First-principles data

hybrid DFT (HSE06) predicts that K2MnBr4 (I4/mmm) (remark: not the ground state) has a volume of 33.8 Å3/atom.

DFT (r2SCAN) predicts that MgY2Zn2Cd2 (P-1) has a volume of 22.1 Å3/atom.